How well do first-principles methods describe NaY(SO4)2 (P21/m)?

### Density
| source | value | notes |
|---|---|---|
| r²SCAN | 3.32 g/cm³ | calculated |
| measured | 3.311 g/cm³ | monoclinic, X-ray density, powder XRD |